Relaxed structures from a DFT study of Sb on Ta's site at the 1/2⟨111⟩ 71° mixed dislocation in Ta (Im-3m)

They can include metastable forms and reference structures, such as a clean host or a free molecule. Learned potentials proposed many of the starting structures, and made any amorphous part.

The defect in the dipole's cell (SbTa413), relaxed in PBEsol with the first 222 atoms held:
414
Lattice="30.8487 0 -0.4737 1.2608 27.9065 0.4453 0 0 8.5265" pbc="T T T"
Ta 18.21 3.347 -0.18
Ta 26.488 3.178 -0.105
Ta 22.396 5.496 -0.124
Ta 30.56 5.538 -0.113
Ta 26.447 7.771 -0.126
Ta 18.468 7.927 -0.065
Ta 30.692 1.021 -0.037
Ta 14.782 10.532 0.032
Ta 7.152 10.682 0.148
Ta 10.999 13.112 0.087
Ta 7.092 15.407 0.147
Ta 3.541 8.005 0.234
Ta 10.897 8.396 0.165
Ta 4.018 3.467 0.433
Ta 8.194 5.916 0.442
Ta 8.321 1.388 0.553
Ta 16.731 1.161 0.71
Ta 12.544 3.618 0.685
Ta 20.988 3.244 0.791
Ta 25.112 5.465 0.83
Ta 16.938 5.655 0.817
Ta 29.119 7.811 0.797
Ta 29.246 3.231 0.864
Ta 21.11 7.844 0.857
Ta 17.312 10.373 0.935
Ta 13.34 8.198 1.018
Ta 13.573 13.009 0.996
Ta 13.613 17.757 0.997
Ta 9.647 20.142 1.04
Ta 5.534 22.376 1.026
Ta 13.698 22.417 1.038
Ta 9.606 24.735 1.019
Ta 5.402 26.893 0.951
Ta 6.077 8.172 1.098
Ta 9.707 10.812 1.052
Ta 5.829 12.969 1.112
Ta 9.69 15.467 1.05
Ta 5.74 17.719 1.105
Ta 13.751 26.983 1.077
Ta 2.086 10.318 1.183
Ta 2.459 5.63 1.303
Ta 2.677 1.157 1.415
Ta 6.875 3.611 1.431
Ta 11.108 1.388 1.567
Ta 15.388 3.482 1.689
Ta 11.217 5.923 1.664
Ta 23.741 3.183 1.763
Ta 27.831 5.48 1.782
Ta 19.676 5.563 1.765
Ta 23.771 7.785 1.788
Ta 15.867 8.04 1.885
Ta 8.526 8.387 1.937
Ta 8.203 26.988 1.936
Ta 12.26 10.707 1.957
Ta 8.401 13.1 2.016
Ta 12.291 15.434 1.957
Ta 8.356 17.796 2.011
Ta 12.322 20.127 1.968
Ta 8.263 22.433 1.974
Ta 12.353 24.729 1.994
Ta 4.626 10.489 2.079
Ta 16.543 26.885 2.065
Ta 0.925 7.888 2.187
Ta 1.184 3.33 2.306
Ta 5.258 5.752 2.266
Ta 5.515 1.293 2.397
Ta 9.711 3.66 2.478
Ta 13.907 1.295 2.568
Ta 26.488 3.178 2.737
Ta 18.21 3.347 2.662
Ta 22.396 5.496 2.718
Ta 30.56 5.538 2.73
Ta 14.147 5.773 2.69
Ta 26.447 7.771 2.716
Ta 30.692 1.021 2.806
Ta 18.468 7.927 2.778
Ta 14.782 10.532 2.874
Ta 10.998 13.112 2.929
Ta 10.988 17.809 2.925
Ta 10.982 22.448 2.926
Ta 6.848 24.683 2.892
Ta 10.978 27.022 2.926
Ta 10.897 8.396 3.007
Ta 7.152 10.682 2.99
Ta 7.092 15.407 2.989
Ta 6.974 20.103 2.959
Ta 3.541 8.005 3.076
Ta 4.018 3.467 3.275
Ta 8.194 5.916 3.284
Ta 8.321 1.388 3.396
Ta 12.544 3.618 3.527
Ta 16.731 1.161 3.552
Ta 20.988 3.244 3.633
Ta 29.119 7.81 3.639
Ta 29.246 3.231 3.706
Ta 25.112 5.465 3.672
Ta 16.938 5.655 3.659
Ta 21.11 7.844 3.699
Ta 17.312 10.373 3.777
Ta 13.573 13.009 3.838
Ta 13.613 17.757 3.839
Ta 5.402 26.893 3.793
Ta 6.078 8.172 3.94
Ta 13.341 8.199 3.86
Ta 9.707 10.812 3.894
Ta 9.69 15.466 3.893
Ta 5.74 17.719 3.947
Ta 9.647 20.142 3.882
Ta 5.534 22.376 3.869
Ta 13.698 22.417 3.88
Ta 9.606 24.735 3.861
Ta 13.751 26.983 3.919
Ta 2.086 10.318 4.026
Ta 5.829 12.969 3.954
Ta 2.459 5.63 4.145
Ta 2.677 1.157 4.257
Ta 6.875 3.611 4.273
Ta 11.108 1.388 4.409
Ta 15.388 3.482 4.531
Ta 11.216 5.923 4.506
Ta 23.74 3.183 4.605
Ta 27.831 5.48 4.624
Ta 19.676 5.563 4.607
Ta 23.771 7.785 4.63
Ta 15.867 8.04 4.727
Ta 8.527 8.387 4.779
Ta 12.26 10.707 4.799
Ta 12.291 15.434 4.799
Ta 12.322 20.127 4.81
Ta 8.263 22.433 4.816
Ta 12.353 24.729 4.836
Ta 8.203 26.988 4.778
Ta 4.626 10.489 4.921
Ta 8.401 13.1 4.858
Ta 8.356 17.796 4.853
Ta 16.543 26.885 4.907
Ta 0.925 7.888 5.029
Ta 1.184 3.33 5.148
Ta 5.258 5.752 5.108
Ta 5.515 1.293 5.239
Ta 9.711 3.66 5.32
Ta 13.907 1.295 5.41
Ta 18.21 3.347 5.504
Ta 14.147 5.773 5.532
Ta 30.692 1.021 5.648
Ta 26.488 3.178 5.58
Ta 22.396 5.496 5.561
Ta 30.56 5.538 5.572
Ta 26.447 7.771 5.558
Ta 18.468 7.927 5.62
Ta 14.782 10.532 5.716
Ta 6.848 24.683 5.734
Ta 10.897 8.396 5.849
Ta 7.152 10.682 5.833
Ta 10.999 13.113 5.771
Ta 7.092 15.407 5.831
Ta 10.988 17.809 5.767
Ta 6.974 20.103 5.801
Ta 10.982 22.448 5.768
Ta 10.978 27.022 5.768
Ta 3.541 8.005 5.918
Ta 4.018 3.467 6.117
Ta 8.194 5.916 6.127
Ta 8.321 1.388 6.238
Ta 16.731 1.161 6.394
Ta 12.544 3.618 6.369
Ta 20.988 3.244 6.476
Ta 29.246 3.231 6.548
Ta 25.112 5.465 6.514
Ta 16.938 5.655 6.501
Ta 21.11 7.843 6.541
Ta 29.119 7.811 6.482
Ta 17.312 10.373 6.619
Ta 5.402 26.893 6.635
Ta 13.341 8.198 6.702
Ta 9.707 10.812 6.736
Ta 13.573 13.009 6.68
Ta 9.69 15.467 6.735
Ta 13.613 17.757 6.681
Ta 9.647 20.142 6.724
Ta 5.534 22.376 6.711
Ta 13.698 22.417 6.722
Ta 9.606 24.735 6.703
Ta 6.077 8.172 6.782
Ta 5.829 12.969 6.796
Ta 5.74 17.719 6.789
Ta 13.751 26.983 6.761
Ta 2.086 10.318 6.868
Ta 2.459 5.63 6.987
Ta 2.677 1.157 7.099
Ta 6.875 3.611 7.115
Ta 11.108 1.388 7.251
Ta 11.217 5.923 7.347
Ta 23.741 3.183 7.447
Ta 15.388 3.482 7.373
Ta 19.676 5.563 7.45
Ta 27.831 5.48 7.467
Ta 23.771 7.785 7.473
Ta 15.867 8.04 7.57
Ta 8.527 8.387 7.621
Ta 12.26 10.707 7.641
Ta 12.291 15.434 7.642
Ta 8.203 26.988 7.62
Ta 8.401 13.1 7.7
Ta 8.356 17.796 7.695
Ta 12.322 20.127 7.653
Ta 8.263 22.433 7.659
Ta 12.353 24.729 7.678
Ta 16.543 26.885 7.75
Ta 4.626 10.49 7.763
Ta 0.925 7.888 7.871
Ta 1.184 3.33 7.99
Ta 5.258 5.752 7.95
Ta 5.515 1.293 8.081
Ta 9.712 3.66 8.162
Ta 13.907 1.295 8.252
Ta 14.147 5.772 8.374
Ta 10.988 17.809 8.61
Ta 6.974 20.103 8.643
Ta 10.982 22.448 8.611
Ta 6.848 24.683 8.577
Ta 10.978 27.022 8.611
Ta 22.343 0.927 -0.162
Ta 30.353 10.195 -0.191
Ta 30.26 14.954 -0.191
Ta 22.48 10.152 -0.083
Ta 26.401 12.444 -0.133
Ta 22.52 14.903 -0.087
Ta 18.658 12.709 -0.028
Ta 14.871 15.33 0.026
Ta 19.136 22.263 0.092
Ta 3.279 12.8 0.209
Ta 23.562 24.278 0.229
Ta 19.366 26.75 0.202
Ta 27.769 26.524 0.37
Ta 28.024 22.04 0.5
Sb 25.141 19.46 0.744
Ta 25.115 0.89 0.831
Ta 25.106 10.104 0.832
Ta 29.002 12.51 0.775
Ta 25.096 14.786 0.83
Ta 28.929 17.253 0.783
Ta 21.218 12.577 0.88
Ta 17.428 15.194 0.938
Ta 21.294 17.378 0.873
Ta 17.607 19.985 0.978
Ta 1.245 24.457 0.961
Ta 1.713 19.909 1.148
Ta 21.937 22.13 1.05
Ta 17.885 24.566 1.09
Ta 1.96 15.113 1.181
Ta 22.193 26.609 1.184
Ta 26.39 24.238 1.293
Ta 30.583 26.626 1.364
Ta 30.877 22.17 1.501
Ta 19.552 1.026 1.69
Ta 27.737 10.116 1.746
Ta 27.689 14.822 1.744
Ta 31.466 17.422 1.678
Ta 27.889 0.925 1.823
Ta 19.88 10.248 1.843
Ta 23.803 12.473 1.797
Ta 19.968 15.047 1.843
Ta 23.803 17.155 1.814
Ta 16.118 12.86 1.906
Ta 16.207 17.659 1.91
Ta 27.591 19.565 1.851
Ta 20.212 19.871 1.864
Ta 4.067 24.588 1.927
Ta 4.325 20.023 2.044
Ta 16.412 22.354 1.99
Ta 4.515 15.278 2.084
Ta 24.905 22.001 2.124
Ta 20.709 24.425 2.068
Ta 0.729 12.638 2.151
Ta 24.988 26.523 2.189
Ta 29.235 24.31 2.334
Ta 22.344 0.929 2.679
Ta 30.352 10.197 2.652
Ta 26.405 12.446 2.708
Ta 30.26 14.948 2.65
Ta 26.398 17.107 2.714
Ta 22.753 19.7 2.691
Ta 30.05 19.748 2.673
Ta 22.481 10.151 2.758
Ta 18.658 12.712 2.813
Ta 22.506 14.867 2.768
Ta 18.773 17.535 2.814
Ta 2.573 26.762 2.817
Ta 14.871 15.331 2.869
Ta 14.981 20.069 2.896
Ta 2.798 22.287 2.929
Ta 19.147 22.256 2.932
Ta 3.157 17.594 3.048
Ta 15.105 24.67 2.965
Ta 19.367 26.75 3.044
Ta 3.28 12.8 3.052
Ta 23.55 24.296 3.079
Ta 27.769 26.527 3.209
Ta 27.918 22.001 3.335
Ta 29.003 12.51 3.613
Ta 28.937 17.246 3.62
Ta 25.221 19.525 3.585
Ta 25.116 0.891 3.675
Ta 25.106 10.103 3.675
Ta 21.217 12.574 3.728
Ta 25.092 14.805 3.671
Ta 21.314 17.379 3.713
Ta 17.429 15.195 3.78
Ta 17.616 19.986 3.811
Ta 1.243 24.456 3.803
Ta 21.947 22.122 3.89
Ta 17.886 24.566 3.933
Ta 1.96 15.116 4.025
Ta 1.711 19.909 3.994
Ta 22.19 26.613 4.027
Ta 26.38 24.249 4.123
Ta 30.578 26.622 4.205
Ta 30.851 22.174 4.343
Ta 19.551 1.027 4.532
Ta 31.463 17.424 4.525
Ta 27.738 10.117 4.588
Ta 23.805 12.476 4.639
Ta 27.691 14.818 4.589
Ta 23.835 17.2 4.641
Ta 27.889 0.925 4.666
Ta 19.879 10.247 4.685
Ta 16.118 12.86 4.748
Ta 19.972 15.051 4.687
Ta 27.562 19.535 4.7
Ta 20.209 19.867 4.697
Ta 16.207 17.66 4.751
Ta 16.414 22.353 4.83
Ta 4.066 24.586 4.77
Ta 4.514 15.277 4.926
Ta 4.323 20.024 4.888
Ta 20.711 24.423 4.909
Ta 0.729 12.639 4.992
Ta 24.894 21.989 4.95
Ta 24.984 26.521 5.033
Ta 29.227 24.303 5.174
Ta 22.342 0.929 5.522
Ta 30.354 10.194 5.494
Ta 30.26 14.955 5.493
Ta 26.376 17.117 5.542
Ta 22.744 19.697 5.533
Ta 30.021 19.754 5.512
Ta 22.48 10.153 5.602
Ta 26.401 12.449 5.551
Ta 22.515 14.892 5.597
Ta 18.659 12.711 5.656
Ta 14.872 15.329 5.711
Ta 18.772 17.53 5.652
Ta 14.976 20.069 5.736
Ta 2.572 26.76 5.658
Ta 2.795 22.285 5.773
Ta 19.153 22.261 5.773
Ta 15.105 24.67 5.806
Ta 3.28 12.8 5.894
Ta 3.157 17.594 5.891
Ta 23.551 24.29 5.919
Ta 19.366 26.75 5.887
Ta 27.769 26.522 6.051
Ta 27.941 22.004 6.191
Ta 25.162 19.522 6.428
Ta 25.115 0.889 6.517
Ta 25.106 10.103 6.515
Ta 29.002 12.508 6.453
Ta 25.097 14.809 6.518
Ta 28.922 17.252 6.467
Ta 21.217 12.575 6.57
Ta 17.429 15.195 6.62
Ta 21.303 17.376 6.562
Ta 1.241 24.453 6.643
Ta 17.605 19.984 6.65
Ta 21.943 22.128 6.735
Ta 1.709 19.907 6.841
Ta 17.882 24.568 6.774
Ta 1.96 15.115 6.866
Ta 22.192 26.613 6.871
Ta 26.381 24.248 6.968
Ta 30.584 26.627 7.047
Ta 30.865 22.166 7.185
Ta 19.553 1.024 7.375
Ta 27.737 10.116 7.431
Ta 27.704 14.786 7.419
Ta 31.459 17.43 7.365
Ta 27.89 0.926 7.508
Ta 19.879 10.249 7.528
Ta 23.801 12.474 7.481
Ta 19.969 15.043 7.529
Ta 23.818 17.198 7.474
Ta 27.526 19.552 7.54
Ta 20.149 19.865 7.532
Ta 16.117 12.859 7.59
Ta 16.204 17.659 7.594
Ta 4.067 24.587 7.611
Ta 4.322 20.024 7.727
Ta 16.41 22.355 7.674
Ta 20.706 24.426 7.748
Ta 0.729 12.64 7.836
Ta 4.514 15.278 7.768
Ta 24.878 21.995 7.776
Ta 24.986 26.519 7.878
Ta 29.243 24.313 8.014
Ta 30.004 19.752 8.345
Ta 26.4 17.065 8.375
Ta 22.641 19.705 8.351
Ta 18.761 17.524 8.501
Ta 2.574 26.761 8.501
Ta 14.976 20.07 8.579
Ta 2.799 22.288 8.613
Ta 15.104 24.67 8.648
Ta 3.155 17.593 8.732

The defect in the dipole's cell (SbTa413), relaxed in PBEsol with the first 219 atoms held:
414
Lattice="30.8487 0 -0.4737 1.2608 27.9065 0.4453 0 0 8.5265" pbc="T T T"
Ta 30.353 10.195 -0.191
Ta 30.56 5.538 -0.113
Ta 26.447 7.771 -0.126
Ta 18.468 7.927 -0.065
Ta 22.48 10.155 -0.084
Ta 30.692 1.021 -0.037
Ta 14.782 10.532 0.032
Ta 7.152 10.682 0.148
Ta 10.999 13.112 0.087
Ta 7.092 15.407 0.147
Ta 3.541 8.005 0.234
Ta 10.897 8.396 0.165
Ta 3.28 12.8 0.208
Ta 4.018 3.467 0.433
Ta 8.194 5.916 0.442
Ta 8.321 1.388 0.553
Ta 12.544 3.618 0.685
Ta 25.112 5.465 0.83
Ta 16.938 5.655 0.817
Ta 29.119 7.811 0.797
Ta 25.105 10.104 0.831
Ta 29 12.507 0.767
Ta 29.246 3.231 0.864
Ta 21.11 7.844 0.857
Ta 17.312 10.373 0.935
Ta 13.34 8.198 1.018
Ta 13.573 13.009 0.996
Ta 9.647 20.142 1.04
Ta 5.534 22.376 1.026
Ta 9.606 24.735 1.019
Ta 5.402 26.893 0.951
Ta 6.077 8.172 1.098
Ta 9.707 10.812 1.052
Ta 5.829 12.969 1.112
Ta 9.69 15.467 1.05
Ta 5.74 17.719 1.105
Ta 2.086 10.318 1.183
Ta 1.963 15.114 1.179
Ta 2.459 5.63 1.303
Ta 2.677 1.157 1.415
Ta 6.875 3.611 1.431
Ta 11.108 1.388 1.567
Ta 11.217 5.923 1.664
Ta 27.736 10.117 1.745
Ta 27.831 5.48 1.782
Ta 23.771 7.785 1.788
Ta 19.88 10.25 1.843
Ta 15.867 8.04 1.885
Ta 8.526 8.387 1.937
Ta 4.061 24.584 1.924
Ta 8.203 26.988 1.936
Ta 12.26 10.707 1.957
Ta 8.401 13.1 2.016
Ta 12.291 15.434 1.957
Ta 8.356 17.796 2.011
Ta 4.319 20.026 2.043
Ta 8.263 22.433 1.974
Ta 4.626 10.489 2.079
Ta 0.728 12.636 2.148
Ta 4.515 15.278 2.082
Ta 0.925 7.888 2.187
Ta 1.184 3.33 2.306
Ta 5.258 5.752 2.266
Ta 5.515 1.293 2.397
Ta 9.711 3.66 2.478
Ta 30.56 5.538 2.73
Ta 14.147 5.773 2.69
Ta 26.447 7.771 2.716
Ta 30.353 10.195 2.651
Ta 30.692 1.021 2.806
Ta 18.468 7.927 2.778
Ta 22.48 10.155 2.758
Ta 2.568 26.757 2.815
Ta 14.782 10.532 2.874
Ta 10.998 13.112 2.929
Ta 10.988 17.809 2.925
Ta 2.786 22.284 2.927
Ta 6.848 24.683 2.892
Ta 10.978 27.022 2.926
Ta 10.897 8.396 3.007
Ta 7.152 10.682 2.99
Ta 7.092 15.407 2.989
Ta 3.157 17.596 3.046
Ta 6.974 20.103 2.959
Ta 3.541 8.005 3.076
Ta 3.28 12.8 3.051
Ta 4.018 3.467 3.275
Ta 8.194 5.916 3.284
Ta 8.321 1.388 3.396
Ta 12.544 3.618 3.527
Ta 29.119 7.81 3.639
Ta 29 12.507 3.609
Ta 29.246 3.231 3.706
Ta 25.112 5.465 3.672
Ta 16.938 5.655 3.659
Ta 21.11 7.844 3.699
Ta 25.105 10.104 3.673
Ta 17.312 10.373 3.777
Ta 13.573 13.009 3.838
Ta 5.402 26.893 3.793
Ta 6.078 8.172 3.94
Ta 13.341 8.199 3.86
Ta 9.707 10.812 3.894
Ta 9.69 15.466 3.893
Ta 5.74 17.719 3.947
Ta 9.647 20.142 3.882
Ta 5.534 22.376 3.869
Ta 9.606 24.735 3.861
Ta 2.086 10.318 4.026
Ta 5.829 12.969 3.954
Ta 1.963 15.114 4.021
Ta 2.459 5.63 4.145
Ta 2.677 1.157 4.257
Ta 6.875 3.611 4.273
Ta 11.108 1.388 4.409
Ta 11.216 5.923 4.506
Ta 27.831 5.48 4.624
Ta 23.771 7.785 4.63
Ta 27.736 10.117 4.587
Ta 15.867 8.04 4.727
Ta 19.88 10.25 4.685
Ta 8.527 8.387 4.779
Ta 12.26 10.707 4.799
Ta 12.291 15.434 4.799
Ta 8.263 22.433 4.816
Ta 4.061 24.584 4.767
Ta 8.203 26.988 4.778
Ta 4.626 10.489 4.921
Ta 8.401 13.1 4.858
Ta 4.515 15.278 4.924
Ta 8.356 17.796 4.853
Ta 4.319 20.026 4.885
Ta 0.925 7.888 5.029
Ta 0.728 12.636 4.99
Ta 1.184 3.33 5.148
Ta 5.258 5.752 5.108
Ta 5.515 1.293 5.239
Ta 9.711 3.66 5.32
Ta 14.147 5.773 5.532
Ta 30.353 10.195 5.493
Ta 30.692 1.021 5.648
Ta 30.56 5.538 5.572
Ta 26.447 7.771 5.558
Ta 18.468 7.927 5.62
Ta 22.48 10.155 5.601
Ta 14.782 10.532 5.716
Ta 6.848 24.683 5.734
Ta 2.568 26.757 5.657
Ta 10.897 8.396 5.849
Ta 7.152 10.682 5.833
Ta 10.999 13.113 5.771
Ta 7.092 15.407 5.831
Ta 10.988 17.809 5.767
Ta 6.974 20.103 5.801
Ta 2.786 22.284 5.769
Ta 10.978 27.022 5.768
Ta 3.541 8.005 5.918
Ta 3.28 12.8 5.893
Ta 3.157 17.596 5.889
Ta 4.018 3.467 6.117
Ta 8.194 5.916 6.127
Ta 8.321 1.388 6.238
Ta 12.544 3.618 6.369
Ta 29.246 3.231 6.548
Ta 25.112 5.465 6.514
Ta 16.938 5.655 6.501
Ta 21.11 7.843 6.541
Ta 29.119 7.811 6.482
Ta 25.105 10.104 6.515
Ta 29 12.507 6.451
Ta 17.312 10.373 6.619
Ta 5.402 26.893 6.635
Ta 13.341 8.198 6.702
Ta 9.707 10.812 6.736
Ta 13.573 13.009 6.68
Ta 9.69 15.467 6.735
Ta 9.647 20.142 6.724
Ta 5.534 22.376 6.711
Ta 9.606 24.735 6.703
Ta 6.077 8.172 6.782
Ta 5.829 12.969 6.796
Ta 5.74 17.719 6.789
Ta 2.086 10.318 6.868
Ta 1.963 15.114 6.864
Ta 2.459 5.63 6.987
Ta 2.677 1.157 7.099
Ta 6.875 3.611 7.115
Ta 11.108 1.388 7.251
Ta 11.217 5.923 7.347
Ta 27.736 10.117 7.43
Ta 27.831 5.48 7.467
Ta 23.771 7.785 7.473
Ta 19.88 10.25 7.527
Ta 15.867 8.04 7.57
Ta 8.527 8.387 7.621
Ta 12.26 10.707 7.641
Ta 12.291 15.434 7.642
Ta 4.061 24.584 7.609
Ta 8.203 26.988 7.62
Ta 8.401 13.1 7.7
Ta 8.356 17.796 7.695
Ta 4.319 20.026 7.727
Ta 8.263 22.433 7.659
Ta 4.626 10.49 7.763
Ta 0.728 12.636 7.832
Ta 4.515 15.278 7.767
Ta 0.925 7.888 7.871
Ta 1.184 3.33 7.99
Ta 5.258 5.752 7.95
Ta 5.515 1.293 8.081
Ta 9.712 3.66 8.162
Ta 14.147 5.772 8.374
Ta 2.568 26.757 8.5
Ta 10.988 17.809 8.61
Ta 6.974 20.103 8.643
Ta 2.786 22.284 8.612
Ta 6.848 24.683 8.577
Ta 10.978 27.022 8.611
Ta 3.157 17.596 8.731
Ta 22.342 0.939 -0.151
Ta 18.211 3.348 -0.176
Ta 30.263 14.945 -0.2
Ta 26.489 3.181 -0.104
Ta 22.396 5.497 -0.122
Ta 26.402 12.447 -0.139
Ta 22.517 14.903 -0.085
Ta 18.66 12.707 -0.028
Ta 14.869 15.328 0.028
Ta 19.104 22.23 0.092
Ta 23.613 24.343 0.225
Ta 19.372 26.738 0.22
Ta 27.787 26.533 0.369
Ta 27.931 22.005 0.48
Ta 16.731 1.161 0.711
Ta 25.162 19.508 0.736
Ta 25.118 0.894 0.84
Ta 20.987 3.246 0.796
Ta 25.093 14.803 0.824
Ta 28.938 17.235 0.759
Ta 21.219 12.58 0.883
Ta 17.428 15.191 0.936
Ta 21.299 17.381 0.865
Ta 13.606 17.755 0.998
Ta 17.602 19.967 0.974
Ta 13.697 22.42 1.044
Ta 1.235 24.449 0.957
Ta 17.89 24.558 1.108
Ta 13.753 26.983 1.08
Ta 1.701 19.908 1.151
Sb 21.96 22.172 1.152
Ta 22.192 26.614 1.204
Ta 26.408 24.265 1.289
Ta 30.587 26.626 1.363
Ta 30.845 22.164 1.49
Ta 19.555 1.036 1.7
Ta 15.387 3.483 1.693
Ta 27.691 14.814 1.737
Ta 31.464 17.427 1.674
Ta 27.894 0.929 1.824
Ta 23.741 3.186 1.766
Ta 19.676 5.564 1.767
Ta 23.801 12.48 1.796
Ta 19.973 15.047 1.841
Ta 23.821 17.217 1.787
Ta 27.541 19.54 1.808
Ta 16.118 12.857 1.907
Ta 16.201 17.656 1.909
Ta 20.18 19.84 1.859
Ta 12.317 20.128 1.968
Ta 16.416 22.344 1.994
Ta 12.353 24.732 1.996
Ta 25.059 21.995 2.139
Ta 20.663 24.51 2.143
Ta 16.542 26.884 2.072
Ta 24.98 26.52 2.2
Ta 29.234 24.314 2.33
Ta 13.905 1.296 2.571
Ta 30.263 14.946 2.642
Ta 30.004 19.744 2.644
Ta 22.343 0.933 2.69
Ta 26.487 3.178 2.738
Ta 18.211 3.348 2.666
Ta 22.396 5.497 2.72
Ta 26.401 12.448 2.703
Ta 26.383 17.103 2.691
Ta 22.756 19.727 2.725
Ta 18.66 12.709 2.815
Ta 22.52 14.908 2.754
Ta 18.763 17.516 2.817
Ta 14.87 15.328 2.87
Ta 14.973 20.069 2.899
Ta 10.982 22.449 2.926
Ta 19.135 22.248 2.96
Ta 15.11 24.666 2.972
Ta 23.553 24.298 3.097
Ta 19.342 26.781 3.072
Ta 27.777 26.531 3.21
Ta 27.936 22.004 3.322
Ta 16.73 1.163 3.561
Ta 20.988 3.245 3.639
Ta 28.939 17.235 3.601
Ta 25.189 19.494 3.59
Ta 25.115 0.893 3.676
Ta 21.22 12.581 3.724
Ta 25.094 14.8 3.664
Ta 21.307 17.389 3.703
Ta 17.43 15.193 3.781
Ta 13.609 17.756 3.841
Ta 17.616 19.976 3.814
Ta 1.232 24.448 3.8
Ta 13.694 22.419 3.882
Ta 17.894 24.56 3.948
Ta 13.753 26.982 3.923
Ta 1.699 19.908 3.993
Ta 21.948 22.144 3.999
Ta 22.191 26.61 4.043
Ta 26.384 24.254 4.13
Ta 30.581 26.622 4.207
Ta 30.842 22.162 4.332
Ta 19.556 1.023 4.545
Ta 15.387 3.482 4.535
Ta 31.465 17.424 4.516
Ta 23.74 3.185 4.608
Ta 19.676 5.564 4.609
Ta 23.803 12.478 4.639
Ta 27.691 14.814 4.578
Ta 23.833 17.196 4.632
Ta 27.893 0.928 4.666
Ta 16.118 12.858 4.748
Ta 19.974 15.046 4.68
Ta 27.566 19.527 4.655
Ta 20.214 19.862 4.697
Ta 16.206 17.658 4.75
Ta 12.317 20.129 4.81
Ta 16.413 22.345 4.839
Ta 12.353 24.731 4.838
Ta 24.877 21.985 4.949
Ta 16.545 26.879 4.916
Ta 20.707 24.423 4.96
Ta 24.992 26.529 5.043
Ta 29.225 24.302 5.172
Ta 13.907 1.294 5.413
Ta 22.339 0.926 5.529
Ta 18.21 3.346 5.509
Ta 26.403 12.446 5.545
Ta 30.264 14.944 5.484
Ta 26.387 17.103 5.538
Ta 30.014 19.742 5.491
Ta 26.489 3.181 5.581
Ta 22.395 5.496 5.562
Ta 22.518 14.903 5.599
Ta 22.741 19.702 5.556
Ta 18.66 12.708 5.656
Ta 14.87 15.329 5.712
Ta 18.771 17.521 5.656
Ta 14.977 20.065 5.741
Ta 19.166 22.231 5.798
Ta 10.981 22.45 5.769
Ta 15.116 24.666 5.816
Ta 23.557 24.281 5.934
Ta 19.362 26.751 5.903
Ta 27.78 26.526 6.049
Ta 27.913 21.994 6.163
Ta 16.734 1.157 6.403
Ta 28.941 17.232 6.443
Ta 25.184 19.509 6.431
Ta 25.117 0.895 6.518
Ta 20.987 3.244 6.48
Ta 25.095 14.801 6.508
Ta 21.22 12.579 6.566
Ta 17.427 15.185 6.62
Ta 21.314 17.366 6.555
Ta 1.233 24.448 6.642
Ta 13.607 17.756 6.682
Ta 17.603 19.973 6.657
Ta 13.698 22.419 6.724
Ta 1.703 19.908 6.835
Ta 21.964 22.12 6.779
Ta 17.906 24.547 6.798
Ta 13.755 26.981 6.763
Ta 22.187 26.604 6.893
Ta 26.391 24.263 6.976
Ta 30.584 26.624 7.047
Ta 30.844 22.162 7.176
Ta 19.553 1.025 7.387
Ta 23.741 3.186 7.45
Ta 15.389 3.48 7.376
Ta 27.692 14.813 7.422
Ta 31.464 17.425 7.359
Ta 27.895 0.93 7.507
Ta 19.675 5.564 7.451
Ta 23.802 12.478 7.481
Ta 19.97 15.043 7.524
Ta 23.838 17.189 7.47
Ta 27.555 19.529 7.498
Ta 20.177 19.805 7.514
Ta 16.118 12.858 7.591
Ta 16.201 17.652 7.593
Ta 12.315 20.128 7.653
Ta 16.395 22.343 7.673
Ta 12.354 24.73 7.681
Ta 24.998 21.991 7.785
Ta 20.72 24.421 7.796
Ta 16.55 26.88 7.758
Ta 25.005 26.555 7.875
Ta 29.236 24.308 8.014
Ta 13.907 1.294 8.254
Ta 30.012 19.742 8.333
Ta 26.389 17.099 8.378
Ta 22.719 19.711 8.39
Ta 18.767 17.516 8.504
Ta 14.972 20.066 8.585
Ta 10.98 22.45 8.61
Ta 15.11 24.669 8.658
